First-principles data

Compound, Space group, Case, Functional, Remark, Result
LiAlC, F-43m, -, GGA-PBEsol, -, hole eff. mass (directional harmonic avg.) 0.424 m_0; polycrystalline shear modulus in the Voigt-Reuss-Hill approximation 138.8 GPa; VRH Young's modulus 309.5 GPa; C11 368.6 GPa; C12 16.69 GPa
chalcopyrite copper aluminium diselenide, -, uniaxially strained by +1.5% along [110], GGA-PBEsol, without LO-TO splitting, highest optical phonon frequency at Γ 355 cm-1
KHIBr, P63mc, -, r²SCAN+D3(BJ), -, V/N 39.7 A^3/atom
MoPt4, I4/m, -, r²SCAN, -, electron-phonon resistivity at 300 K 27.5 micro-ohm cm